{"formula": "trigonal SnPbSSe", "sg": "P3m1", "xc": "revTPSS", "computed band gap [eV]": 0.0}
{"formula": "rhombohedral AlInO3", "sg": "R-3c", "case": "on the lattice of ScInO3", "xc": "DFT-HSE06", "computed band gap [eV]": 2.6}
{"formula": "orthorhombic MgNiZn", "sg": "Imma", "case": "at 12 GPa", "xc": "DFT-r2SCAN", "computed band gap [eV]": 0.0}
{"formula": "orthorhombic Ti2TaMo3", "sg": "Cmmm", "case": "-1% biaxial strain in the (001) plane", "xc": "vdW-DF-C09", "computed band gap [eV]": 0.0}
{"formula": "bcc In", "case": "+2% uniaxial strain along [111], other dimensions held", "measured": "unstrained In (phase not stated): band gap 0 eV (a metal, no gap)", "xc": "DFT-PBE", "computed band gap [eV]": 0.0}
{"formula": "tetragonal Zr3NbN4", "sg": "P4/mmm", "xc": "DFT-PBE", "computed band gap [eV]": 0.0}
{"formula": "tetragonal KTlTeI6", "sg": "P4_2/mmc", "case": "at 3 GPa", "xc": "DFT-PBEsol", "computed band gap [eV]": 0.5}
{"formula": "triclinic ZrTi2SiO8", "sg": "P-1", "xc": "DFT-PBE", "computed band gap [eV]": 1.5}
{"formula": "L12 Au3Ni", "case": "at 8 GPa", "xc": "DFT-r2SCAN", "computed band gap [eV]": 0.0}
{"formula": "α-GaN", "measured": "band gap 3.4 eV (hexagonal)", "xc": "GW (G₀W₀@PBE)", "computed band gap [eV]": 2.9}
{"formula": "monoclinic Sn2Pb2SSe3", "sg": "Pm", "case": "at 2 GPa", "xc": "optB88-vdW", "computed band gap [eV]": 0.7}
{"formula": "monoclinic CsLuAg8Sb4", "sg": "C2/m", "xc": "DFT-PBEsol", "computed band gap [eV]": 0.0}